Simulation summary

Formula & System & Functional & Remark & Result \\
\hline
Ga substituting for As near the interface of Al₂O₃ with the cation-terminated In₀.₅Ga₀.₅As(001) surface & 7.9 Å into the In0.5Ga0.5As from interface 2, the lower cation-terminated (001) face of In0.5Ga0.5As against Al2O3, at a site bonded to 2 Ga + 2 In & HSE06 hybrid DFT & one site in one model; one charge is only metastable; not converged with the cell's size; this method missed its lab check & E(+2/+1) − EV, with EV of In₀.₅Ga₀.₅As -0.32 eV; energy from the +2/+1 defect transition level up to the In₀.₅Ga₀.₅As CBM 0.84 eV; ε(+2/+1) − E_VBM, a-Al₂O₃ 1.56 eV; trap level (+2/+1) below EC of a-Al₂O₃ 3.88 eV \\
H-decorated V_P near the interface of In₀.₅Ga₀.₅As grown pseudomorphically on InP(001) & 2.3 Å into the InP from interface 1 & HISS & one site in one model; the same calculation in HSE06 missed its lab check & E(+2/0) − EV, with EV of In₀.₅Ga₀.₅As 0.47 eV \\